According to r²SCAN with semicore states, an O atom (bonded to 2 In, 1 Ga and 1 Zn at 1.88 to 2.29 Å) in amorphous InGaZnO4 of low density (5.24 g/cm³) (defect-free, quenched sample 2) (remark: such values missed their lab check; a learned potential made the glass; the sign means little, as η is near 1) has a ¹⁷O NMR quadrupolar coupling parameter C_Q of -2.80 MHz.